r²SCAN+D4 gives Na4InI5 (Immm, orthorhombic) (remark: doubtful) an average electron effective mass of 0.34 m_0.
r2SCAN meta-GGA predicts that CaPtAs2O8 (C2/m, monoclinic) (under biaxial strain of +2% in the (001) plane) has a lattice strain perpendicular to the (001) planes of -1.943 %.
r2SCAN meta-GGA predicts that β-Ga2Se3 (Cc) (+1.6% biaxial strain in the (001) plane) has a strain-induced change in total energy of 3.014 meV per atom and an average of the two in-plane principal stresses (tension taken as positive) of 1.150 GPa.
HSE06 hybrid DFT gives Mg4Cd2TeSe5 (P1, triclinic) (+1% strain applied along the [001] axis) a theoretical minimum vertical band gap of 2.640 eV.
r2SCAN meta-GGA gives CuHg2GaTeS3 (P1) (remark: doubtful: the gap is so narrow that the bands may be inverted) a hole effective mass (harmonic mean over directions) of 0.352 m_0.
r2SCAN meta-GGA predicts that Ta2Co2Ir3Rh (Fmmm, orthorhombic) has a ρ_calc of 17.41 g/cm3, an average nearest-neighbor distance of 2.683 Å, a unit cell dimension a of 7.510 Å, a b lattice parameter of 7.669 Å, a c of 7.678 Å and an avg. NN distance at the Co site (12 neighbors) of 2.694 Å.
PET-OMat-S (machine-learned potential) predicts that Ba2HfS2Se2 (I4/mmm, tetragonal) (remark: without LO-TO splitting) has a maximum zone-center phonon frequency (no LO-TO splitting) of 324 cm-1.
AM05 gives Hf2Si (I4/mcm) (+2% uniaxial strain along [110]) an average DOS within approximately ±0.2 eV of the Fermi level of 0.398 states/eV per atom, a strain-induced change in total energy of 5.244 meV per atom and a uniaxial stress σ (positive in tension) of 4.614 GPa.
PBEsol+D3(BJ) gives LiNa2BiBr6 (R3, rhombohedral) (remark: doubtful: it includes the strain energy of another functional's geometry) a heat of formation of -1.45 eV atom⁻¹.
r2SCAN meta-GGA predicts that SrSnV2O8 (P-3m1, trigonal) (under biaxial strain of -4.5% in the (11-20) plane) has a unit cell dimension a of 5.437 Å, a c of 6.565 Å, a ρ_calc of 4.141 g/cm3, an average nearest-neighbor distance of 1.783 Å, a shortest O–X distance (X in the first shell) of 1.629 Å and a longest O bond length in the first coordination shell of 1.734 Å.
rMS-RPBEl predicts that CaLuZn (I4mm, tetragonal) (constrained to the CaLaZn lattice) has a theoretical energy band gap of 0.00 eV.
DFT (PBEsol) gives BaScAgSe3 (Cmcm, orthorhombic) (remark: doubtful) a relative permittivity εr (electronic contribution, averaged over directions) of 8.952 and a n∞ (orientational average) of 2.992.
r2SCAN meta-GGA gives LaYO2Te (I4mm, tetragonal) a theoretical energy band gap of 2.01 eV.
r2SCAN meta-GGA gives Ir2CuZn (C2/m, monoclinic) a unit cell dimension a of 8.575 Å, a b lattice parameter of 2.718 Å, a c of 4.707 Å, a ρ_calc of 15.82 g/cm3, an average nearest-neighbor distance of 2.618 Å and a β angle of the conventional unit cell of 100.8 °.
MACE-MPA-0+D3(BJ) (machine-learned potential) gives SnGe (P3m1) (-0.75% biaxial strain in the (11-20) plane) a lowest optical phonon frequency at Γ (imaginary shown as negative) of 35.51 cm-1.
DFT (PBEsol) predicts that ZrTiPdIn (P4mm, tetragonal) (remark: without LO-TO splitting) has a maximum zone-center phonon frequency (no LO-TO splitting) of 222 cm-1.
Experiment gives Al0.5In0.5N (alloy, wurtzite, P63mc) an optical gap of 2.56 eV (film, sputtered on sapphire, degenerate n-type 10^20-10^21 cm-3, Burstein-Moss shifted). DFT (PBEsol) gives InAlN2 (I-42d) a theoretical minimum vertical band gap of 1.340 eV.
PET-OMAD-S (machine-learned potential) gives Cd3MgS2Te2 (R3m) a volume of 28.8 Å³/atom.
HSE12+SOC predicts that BaSrY2Se6 (Cm, monoclinic) has a theoretical minimum vertical band gap of 3.277 eV.
r²SCAN+D4+SOC predicts that BaSrAu2P2 (P-3m1, trigonal) has a heat of formation of -1.04 eV atom⁻¹.
r2SCAN meta-GGA predicts that YSc2InN (P4/mmm) has a heat of formation of -1.23 eV atom⁻¹.
r2SCAN meta-GGA gives Cu3Au-type Mg3In a volume of 22.2 Å³/atom.
PET-OMat-S (machine-learned potential) predicts that Hf2ZrN (C2, monoclinic) has a Voigt–Reuss–Hill shear modulus of 72.12 GPa, a Young's modulus E in the Hill approximation of 184.7 GPa, a maximum phonon frequency at Γ (simulation cell) of 521.7 cm-1, a formation energy referenced to the P6322 phases of Hf3N and Zr3N of -1.588 meV per atom, a ν (Hill average) of 0.281 and a longitudinal sound speed in the polycrystalline material of 4.674 km s⁻¹.
HSE06+BSE gives BaSrWMoO8 (I-4, tetragonal) a ground-state direct-exciton binding energy of 2.054 eV, an energy of the lowest optically active exciton of 4.646 eV and a refractive index at 589 nm including excitonic effects of 1.938.